Calculated properties

## NaSr11Ti8V4N24 in Cm
DFT (r2SCAN) results
V/N: 14.2 Å^3/atom

## AcNbO4 in I41/a
DFT (r2SCAN) results
V/N: 15.3 Å^3/atom

## BiTeS4 in P1
r²SCAN+rVV10 results
V/N: 27.9 Å^3/atom

## BaMn2As2 in I4/mmm
DFT (r2SCAN) results
V/N: 23.4 Å^3/atom